Calculated properties

Q: What does r2SCAN+rVV10 give for monoclinic GaTl3Na2Br6 in C2/m?
A: The electron mass (along c) is 0.33 m_e, the electron mass (along b) is 0.34 m_e and the electron mass (normal to the bc plane) is 0.60 m_e.

Task: estimate the DFT-r2SCAN result for CsLiThF6 in P312.
Answer: electron mass (in the ab plane) 0.73 m_e and electron mass (along c) 0.71 m_e

Q: What does r2SCAN+U give for monoclinic CoNaF4 in P2_1/c?
A: The electron mass (at 2° from a) is 46 m_e.

Task: estimate the r2SCAN+rVV10 result for C16H16Ag2F6N2O6S4 in P-1.
Answer: electron mass (along a) 1.4 m_e and electron mass (at 10° from the normal to the ab plane) 40 m_e